Computed values

With r²SCAN+rVV10, we obtain for the magnesium indium selenide Mg₃InSe₄ (P4̄3m) a reflectance (450 nm) of 15 %, a reflectance (550 nm) of 14 %, a reflectance (633 nm) of 13 % and a reflectance (650 nm) of 11 %.
With r²SCAN+rVV10, we obtain for Bi₃Te₂Se₂ (C2/m) a reflectance (450 nm) of 63 %, a reflectance (550 nm) of 58 %, a reflectance (633 nm) of 51 % and a reflectance (650 nm) of 50 %.
With r²SCAN+rVV10, we obtain for Ba₆Au₂Zn intermetallic (Fmmm) a reflectance (450 nm) of 37 %, a reflectance (550 nm) of 48 %, a reflectance (633 nm) of 57 % and a reflectance (650 nm) of 58 %.
Calculations on SrCa₂LaCu intermetallic (P4/mmm) with r2SCAN yield a reflectance (450 nm) of 55 %, a reflectance (550 nm) of 65 %, a reflectance (633 nm) of 64 % and a reflectance (650 nm) of 65 %.
Calculations on ZrCr2CP (Cmcm) with r2SCAN yield a reflectance (450 nm) of 50 %, a reflectance (550 nm) of 53 %, a reflectance (633 nm) of 55 % and a reflectance (650 nm) of 55 %.
With r2SCAN, we obtain for MgPdPt intermetallic (Pm) a reflectance (450 nm) of 55 %, a reflectance (550 nm) of 60 %, a reflectance (633 nm) of 66 % and a reflectance (650 nm) of 67 %.
With r2SCAN, we obtain for the titanium niobium silicide Ti₂Nb₃Si₄ (P2₁/c) a reflectance (450 nm) of 47 %, a reflectance (550 nm) of 50 %, a reflectance (633 nm) of 52 % and a reflectance (650 nm) of 52 %.
Calculations on Y₆Au₅Sn intermetallic (Cmmm) with r2SCAN yield a reflectance (450 nm) of 41 %, a reflectance (550 nm) of 45 %, a reflectance (633 nm) of 47 % and a reflectance (650 nm) of 47 %.
With r2SCAN, we obtain for LaMgAg₂In₂ intermetallic (P3̄m1) a reflectance (450 nm) of 50 %, a reflectance (550 nm) of 51 %, a reflectance (633 nm) of 49 % and a reflectance (650 nm) of 49 %.
With r2SCAN, we obtain for Mg₂GaSn intermetallic (P4/mmm) a reflectance (450 nm) of 75 %, a reflectance (550 nm) of 75 %, a reflectance (633 nm) of 67 % and a reflectance (650 nm) of 67 %.
Calculations on Sr₃Pd₄Sn₄ intermetallic (C2/m) with r2SCAN yield a reflectance (450 nm) of 46 %, a reflectance (550 nm) of 52 %, a reflectance (633 nm) of 58 % and a reflectance (650 nm) of 58 %.
Calculations on LaAu₄Zn₂ intermetallic (I4/mmm) with r2SCAN yield a reflectance (450 nm) of 57 %, a reflectance (550 nm) of 57 %, a reflectance (633 nm) of 61 % and a reflectance (650 nm) of 62 %.
Calculations on Y₂RhGa intermetallic (P2₁/m) with r2SCAN yield a reflectance (450 nm) of 44 %, a reflectance (550 nm) of 52 %, a reflectance (633 nm) of 56 % and a reflectance (650 nm) of 56 %.
Calculations on Sc₄P₃Te (P6₃/mmc) with r2SCAN yield a reflectance (450 nm) of 41 %, a reflectance (550 nm) of 37 %, a reflectance (633 nm) of 36 % and a reflectance (650 nm) of 35 %.
Calculations on InSbTe₃ (P2₁/m) with r²SCAN+rVV10 yield a reflectance (450 nm) of 57 %, a reflectance (550 nm) of 51 %, a reflectance (633 nm) of 49 % and a reflectance (650 nm) of 49 %.
Calculations on MgPdSn₂ intermetallic (P2₁/m) with r2SCAN yield a reflectance (450 nm) of 64 %, a reflectance (550 nm) of 63 %, a reflectance (633 nm) of 64 % and a reflectance (650 nm) of 64 %.
With r2SCAN, we obtain for LaNiRhGa intermetallic (R3m) a reflectance (450 nm) of 51 %, a reflectance (550 nm) of 60 %, a reflectance (633 nm) of 55 % and a reflectance (650 nm) of 54 %.
Calculations on the tantalum vanadium molybdenum boride TaVMo₂B₄ (Amm2) with r2SCAN yield a reflectance (450 nm) of 47 %, a reflectance (550 nm) of 51 %, a reflectance (633 nm) of 55 % and a reflectance (650 nm) of 55 %.
Calculations on Pt₉AuGa₂ intermetallic (P4/mmm) with r2SCAN yield a reflectance (450 nm) of 59 %, a reflectance (550 nm) of 67 %, a reflectance (633 nm) of 64 % and a reflectance (650 nm) of 63 %.
Calculations on C₁₄H₁₆AuS₆ (P1̄) with r²SCAN+rVV10 yield a reflectance (450 nm) of 16 %, a reflectance (550 nm) of 13 %, a reflectance (633 nm) of 12 % and a reflectance (650 nm) of 11 %.
Calculations on Sr₆Ag₂Al intermetallic (Fmmm) with r2SCAN yield a reflectance (450 nm) of 38 %, a reflectance (550 nm) of 69 %, a reflectance (633 nm) of 70 % and a reflectance (650 nm) of 70 %.
Calculations on the nickel gallium arsenide Ni₂GaAs (P2₁/c) with r2SCAN yield a reflectance (450 nm) of 48 %, a reflectance (550 nm) of 53 %, a reflectance (633 nm) of 56 % and a reflectance (650 nm) of 56 %.
Calculations on Li₂AuGa intermetallic (F4̄3m) with r2SCAN yield a reflectance (450 nm) of 76 %, a reflectance (550 nm) of 88 %, a reflectance (633 nm) of 90 % and a reflectance (650 nm) of 90 %.
Calculations on PdPtAl intermetallic (P6₃/mmc) with r2SCAN yield a reflectance (450 nm) of 55 %, a reflectance (550 nm) of 59 %, a reflectance (633 nm) of 61 % and a reflectance (650 nm) of 62 %.
Calculations on ScHfZn₃ intermetallic (Cmcm) with r2SCAN yield a reflectance (450 nm) of 40 %, a reflectance (550 nm) of 47 %, a reflectance (633 nm) of 54 % and a reflectance (650 nm) of 56 %.
Calculations on CaInGa3 (Pmn21) with r2SCAN yield a reflectance (450 nm) of 66 %, a reflectance (550 nm) of 69 %, a reflectance (633 nm) of 68 % and a reflectance (650 nm) of 67 %.
Calculations on ordered Sr₀.₅Ca₀.₅Y (P4mm) with r2SCAN yield a reflectance (450 nm) of 54 %, a reflectance (550 nm) of 58 %, a reflectance (633 nm) of 62 % and a reflectance (650 nm) of 63 %.
Calculations on Ca₃MgPd₄ intermetallic (P4/mmm) with r2SCAN yield a reflectance (450 nm) of 50 %, a reflectance (550 nm) of 63 %, a reflectance (633 nm) of 73 % and a reflectance (650 nm) of 73 %.
Calculations on Sc₃Mg₂Ga₄ intermetallic (C2/m) with r2SCAN yield a reflectance (450 nm) of 48 %, a reflectance (550 nm) of 51 %, a reflectance (633 nm) of 53 % and a reflectance (650 nm) of 53 %.
Calculations on YMgPt4Ga2 (R-3m) with r2SCAN yield a reflectance (450 nm) of 51 %, a reflectance (550 nm) of 64 %, a reflectance (633 nm) of 67 % and a reflectance (650 nm) of 68 %.
With r2SCAN, we obtain for Y2ZrIr4Ge3 (P-4m2) a reflectance (450 nm) of 49 %, a reflectance (550 nm) of 43 %, a reflectance (633 nm) of 43 % and a reflectance (650 nm) of 43 %.
Calculations on SrMg3Ir (Pm-3m) with r2SCAN yield a reflectance (450 nm) of 49 %, a reflectance (550 nm) of 40 %, a reflectance (633 nm) of 37 % and a reflectance (650 nm) of 35 %.